Formula  Space group  Case  Method  Result
tetragonal ordered ScIn<sub>0.5</sub>Al<sub>0.5</sub>  P4/mmm  -  PET-MAD-S 1.6 (machine-learned potential)  average volume per atom 20.8 Å³/atom
rhombohedral MgZn<sub>4</sub>SeTe<sub>4</sub>  R3m  at 2 GPa  GGA-PBEsol  lowest optical phonon frequency at Γ (imaginary shown as negative) 23.41 cm⁻¹
tetragonal ordered Ba<sub>0.75</sub>Ca<sub>0.25</sub>  P4/mmm  -  r²SCAN  average volume per atom 59.6 Å³/atom
Mg2ScZrAu2Ag2  P-4m2  -  vdW-DF3-opt2  average volume per atom 18.6 Å³/atom
rhombohedral BaAu<sub>2</sub>Ga  R-3m  at the lattice parameters of BaCu<sub>2</sub>Ga  MS-B86bl  density of states within about 0.2 eV of the Fermi energy 0.426 states/eV per atom; mean carrier speed at the Fermi energy 7.529 10⁵ m/s
cubic Sc<sub>2</sub>NiAg  Fm-3m  -  PET-OMat-S (machine-learned potential)  average volume per atom 18.1 Å³/atom
tetragonal TiNi<sub>2</sub>Si<sub>2</sub>  I4/mmm  at 10 GPa  r²SCAN  lowest optical phonon frequency at Γ (imaginary shown as negative) 182.8 cm⁻¹
tetragonal Pb<sub>3</sub>CGe<sub>2</sub>  I-4m2  -  r²SCAN  formation energy 0.74 eV per atom
monoclinic In<sub>3</sub>AlP<sub>2</sub>As<sub>2</sub>  C2  -  GGA-PBEsol  calculated lowest direct bandgap 0.648 eV
α-NaN<sub>3</sub>  -  -  DD-PBE0  calculated band gap 7.69 eV
tetragonal Ba<sub>4</sub>Hf<sub>3</sub>PbO<sub>12</sub>  P4/mmm  -  GGA-PBEsol  average volume per atom 14.7 Å³/atom
triclinic Si<sub>3</sub>GeS<sub>4</sub>Se<sub>4</sub>  P1  -  r2SCAN+D3(BJ)  density 3.283 g/cc; ⟨d<sub>NN</sub>⟩ 2.190 angstrom; unit-cell edge length a 6.210 angstrom; unit-cell parameter b 6.661 angstrom; c-axis length 7.729 angstrom; mean Si–neighbor distance (4 nearest neighbors) 2.207 angstrom